compound  symmetry  theory  result  observed
BiThN2I  Cmcm  r2SCAN+rVV10  D_calc 8.76 g/cm^3; energy relative to the most stable decomposition products 229 meV atom⁻¹; energy of cohesion 5.00 eV atom⁻¹  -
K2Mn3FeAs4  P42/mcm  r²SCAN  D_calc 4.35 g/cm^3; energy relative to the most stable decomposition products 1 meV atom⁻¹; energy of cohesion 3.32 eV atom⁻¹; DOS at the Fermi level 0.45 per eV per atom  -
Sr2Mn3As2O2  I4/mmm  r2SCAN+rVV10  D_calc 5.54 g/cm^3; energy relative to the most stable decomposition products -54 meV atom⁻¹; energy of cohesion 4.60 eV atom⁻¹; DOS at the Fermi level 0.28 per eV per atom  -
NaRuO3  Cmcm  r²SCAN  D_calc 5.19 g/cm^3; energy relative to the most stable decomposition products 41 meV atom⁻¹; energy of cohesion 4.55 eV atom⁻¹  -
TiWC2  P63/mmc  r²SCAN  D_calc 10.44 g/cm^3; energy relative to the most stable decomposition products -18 meV atom⁻¹; energy of cohesion 7.58 eV atom⁻¹; DOS at the Fermi level 0.11 per eV per atom  -
MnUF7  Imma  r2SCAN+U  D_calc 4.06 g/cm^3; energy relative to the most stable decomposition products 9 meV atom⁻¹  -
Y3RhTe4  R3m  r2SCAN+rVV10  D_calc 5.93 g/cm^3; energy relative to the most stable decomposition products 75 meV atom⁻¹; energy of cohesion 5.05 eV atom⁻¹  -
Mn4FeCo2  P4/nmm  r²SCAN  D_calc 7.48 g/cm^3; energy of cohesion 4.02 eV atom⁻¹; DOS at the Fermi level 0.34 per eV per atom  -
Y3BiS6  Pm  r2SCAN+D4  D_calc 4.15 g/cm^3; energy relative to the most stable decomposition products 41 meV atom⁻¹  -
LiNiAlO3  P3112  r2SCAN+U  D_calc 4.71 g/cm^3; energy relative to the most stable decomposition products 53 meV atom⁻¹  -
LaNi2Sn2  P21/m  PBE  D_calc 7.92 g/cm^3; energy of cohesion 4.58 eV atom⁻¹; DOS at the Fermi level 0.70 per eV per atom  -
Li3Ti4O9  Amm2  PBEsol  D_calc 3.66 g/cm^3; DOS at the Fermi level 0.11 per eV per atom  -
ErVB4  Cmmm  PBE  D_calc 7.34 g/cm^3; energy relative to the most stable decomposition products -38 meV atom⁻¹; DOS at the Fermi level 0.19 per eV per atom  -
Cs4IBr3  Im-3m  rev-vdW-DF2  D_calc 4.53 g/cm^3; energy relative to the most stable decomposition products -10 meV atom⁻¹  -
Li2CoF4  Imma  r2SCAN+U  D_calc 3.41 g/cm^3; energy relative to the most stable decomposition products 20 meV atom⁻¹  -
Cs3CoCl5  I4/mcm  r2SCAN+U+rVV10  D_calc 3.53 g/cm^3  -
Cs4RbAu5  I4/m  PBE  D_calc 5.32 g/cm^3; energy relative to the most stable decomposition products 10 meV atom⁻¹; energy of cohesion 2.19 eV atom⁻¹  -
Rb2AuInI6  P1  r2SCAN+rVV10  D_calc 4.69 g/cm^3; energy relative to the most stable decomposition products 44 meV atom⁻¹; energy of cohesion 2.59 eV atom⁻¹  -
Na5Mg3Mn2Se10  C2/m  PBEsol  D_calc 4.23 g/cm^3; DOS at the Fermi level 0.32 per eV per atom  -
La3W2N6  I4/mmm  r²SCAN  D_calc 8.99 g/cm^3; energy of cohesion 6.44 eV atom⁻¹; DOS at the Fermi level 0.36 per eV per atom  -
KNi2O4  R-3m  r²SCAN  D_calc 4.19 g/cm^3; energy of cohesion 4.32 eV atom⁻¹  -
Mg4Mn2As2Te3  R-3m  r2SCAN+rVV10  D_calc 4.87 g/cm^3; energy relative to the most stable decomposition products 14 meV atom⁻¹; energy of cohesion 3.32 eV atom⁻¹  -
LaTiOsO6  C2/m  r²SCAN  D_calc 6.74 g/cm^3; energy relative to the most stable decomposition products 21 meV atom⁻¹; energy of cohesion 6.38 eV atom⁻¹  -
B13C2  R-3m  r²SCAN  D_calc 2.46 g/cm^3; energy relative to the most stable decomposition products -7 meV atom⁻¹; energy of cohesion 6.47 eV atom⁻¹; DOS at the Fermi level 0.22 per eV per atom  B6.5C (alloy, R-3m): density 2.44 g/cm³ (X-ray)